Calculated properties

1. Ta(110) (clean surface), surface Ta atom (bonded to H and 10 Ta; level with the adsorbate-free surface's top heavy atom; one of 2 alike) beside reacted iPrOH (split into C3H7O (on Ta) and H (on Ta)), coverage 0.81 per nm²: r²SCAN+rVV10 (remark: other products may be lower) bond length d(Ta-H) 2.01 angstrom, min. Ta-Ta bond distance 2.78 angstrom, Ta-Ta bond length (max) 3.32 angstrom